DFT results

compound & symmetry & system & functional & remark & E_f [eV/atom] & experiment \\
\hline
Ge₃Pb₅ & Fmm2, no. 42 & - & r2SCAN & - & 0.22 & - \\
Co₄Ni₃Ag & P2/m, no. 10 & - & OFR2 & doubtful: it includes the strain energy of another functional's geometry & 0.17 & - \\
ZnHfO₃ & R3̄, no. 148 & - & LDA & doubtful: it includes the strain energy of another functional's geometry & -2.88 & - \\
Nb₂Fe₂In & P4/mbm, no. 127 & - & TM & doubtful: it includes the strain energy of another functional's geometry & 0.00 & - \\
RhIn₂ & Pnma, no. 62 & - & r2SCAN & - & -0.40 & - \\
CdCoOS & P4/nmm, no. 129 & - & HSE06 & doubtful: it includes the strain energy of another functional's geometry & -0.86 & - \\
Au4Cu2Li3 & C2/m & - & PET-OMat-S (machine-learned potential) & - & -0.35 & - \\
La₄PtSeS₂ & Imma, no. 74 & Imma chemical order, 62% hetero-pairs & r²SCAN+SOC & doubtful: it includes the strain energy of another functional's geometry & -2.06 & - \\
ZrV₂C₂ & Immm, no. 71 & - & r2SCAN & - & -0.78 & - \\
Ga₇N₅P₂ & R3m, no. 160 & - & optPBE-vdW & doubtful: it includes the strain energy of another functional's geometry & -0.30 & - \\
magnesium metagermanate & P2₁/m, no. 11 & - & SCAN+rVV10 & doubtful: it includes the strain energy of another functional's geometry & -2.39 & MgGeO3 (phase not stated): formation enthalpy = -1208.3 kJ/mol (298 K) \\
Ba₂NiI & P2₁/m, no. 11 & - & PET-OMat-S (machine-learned potential) & - & -0.71 & - \\
RuRhFe₂P₄ & Pm, no. 6 & - & TM & doubtful: it includes the strain energy of another functional's geometry & -0.64 & - \\
Zr₂WCr₂Mo & C2/m, no. 12 & - & rVV10 & doubtful: it includes the strain energy of another functional's geometry & -0.05 & - \\
Ca₄Nb₂O₉ & P6₃/m, no. 176 & - & PBEsol & - & -3.06 & - \\
Si₃C₄ & C2/m, no. 12 & - & TPSS & doubtful: it includes the strain energy of another functional's geometry & 0.07 & - \\